Task: estimate the harmonic transition-state theory on r2SCAN+rVV10//rev-vdW-DF2 result for the reaction cyclo[C(CC)CCHCHCHCH]* + O* → cyclo[C(CC)CCCHCHCH]* + OH* on Ru(10-15) (remark: the same calculation in rev-vdW-DF2 missed its lab check on barriers).
Answer: common logarithm of the rate constant of the forward reaction in s⁻¹ per site, at 200 °C and unit coverages -5.6, common logarithm of the rate constant of the forward reaction in s⁻¹ per site, at 300 °C and unit coverages -2.3, common logarithm of the rate constant of the forward reaction in s⁻¹ per site, at 400 °C and unit coverages 0.0 and log10 of the reverse rate constant in s⁻¹ at 300 °C, per site at unit coverages 0.8

Task: estimate the harmonic transition-state theory on optB88-vdW//rev-vdW-DF2 result for the reaction H2* + F* → HF* + H* on Mo(110) precovered with 7.1 F per nm² (1.12 nm² cell) (remark: the same calculation in rev-vdW-DF2 missed its lab check on clean surfaces' barriers; the layer rearranges into a higher form than its reference, and a lower one may exist).
Answer: common logarithm of the rate constant of the forward reaction in s⁻¹ per site, at 200 °C and unit coverages 4.8, common logarithm of the rate constant of the forward reaction in s⁻¹ per site, at 300 °C and unit coverages 6.1 and common logarithm of the rate constant of the forward reaction in s⁻¹ per site, at 400 °C and unit coverages 7.1